DFT results

Formula, Case, Theory, Remark, "Ru 3d5/2 binding energy (referenced to the Fermi level, calibrated to one measured line) [eV]", ΔBE(Ru 3d5/2) vs. the substrate peak [eV]
bare Ru(0001) surface, "surface Ru atom (bonded to 9 Ru, and to W of the adsorbate; 0.1 Å below the adsorbate-free surface's top heavy atom) beside intact adsorbed W(NtBu)2(NMe2)2, surface coverage 0.63 nm⁻²", RPBE ΔSCF on r2SCAN+rVV10 geometries, "its lab check passed, but had no case like this; partly dissociated, with a bond stretched by over 18%; at best metastable, as a reacted form is lower", 279.77, -0.23